Q³ α-cristobalite SiO2(101) surface (4.9 SiOH nm⁻²), band of the O-H stretch of hydrogen-bonded OH bonded to Si (one mode per cell) at the reacting site after the step Hf-O-H* + Hf(NMe2)4 → Hf-O-Hf(NMe2)3* + HNMe2 (earlier: HfCl4 binds at O-H and loses Cl as HCl, then H2O replaces the grafted group's Cl with OH, releasing HCl (three times)), simulation cell of 1.6 nm²
functional: rev-vdW-DF2
remark: not checked against measurements; the product may have lower forms
IR intensity per cell with the field normal to the surface: 1300 km/mol